r²SCAN gives neutral Pt_Sc (site 2 of 2) in tetragonal Sc3HfPt12 (P4/mmm) (32-atom cell) a density of states N(E) averaged over approximately EF ± 0.4 eV of 0.669 states/eV per atom.

N12 predicts that tetragonal MnCoNi2 (I4/mmm) has a density of states N(E) averaged over approximately EF ± 0.2 eV of 1.350 states/eV per atom, a Fermi velocity averaged over the Fermi surface of 1.988 10⁵ m/s, a spin polarisation of the electronic states near the Fermi level of 28.11 % and a largest on-site spin moment of 2.581 Bohr magnetons.

HSE06 predicts that rhombohedral Zn3Al5 (R-3m) has a formation energy per atom of 0.02 eV/atom.

DD-RSH-CAM+SOC gives a neutral O vacancy in LaGaOSe2 (Pca21) (40-atom cell) (remark: doubtful) a calculated width of the largest electronic gap close to EF of 1.013 eV.